## ZrO2 [Pca21], (100) surface, 10.5 Å film
r²SCAN results
remark: doubtful: the cells may differ in a second way, such as a distortion that only some of them made, so their differences needn't come from the stated change
E_surf: 1.5 J m⁻²
observed: ZrO2 (amorphous): mean surface energy 0.7 J/m² (surface enthalpy, derived from calorimetric data)

## WGeSi [Cmcm, no. 63], (100) facet, 9.3 Å thick layer
MACE-MPA-0 (machine-learned potential) results
E_surf: 1.6 J m⁻²

## Si3CGe2 [I-4m2], (100) surface, 7.3 Å film
PET-OMat-S (machine-learned potential) results
E_surf: 1.0 J m⁻²

## Fe2PtPd intermetallic [Pmmm, no. 47], (110) facet, 4.3 Å thick layer
PBEsol results
E_surf: 2.0 J m⁻²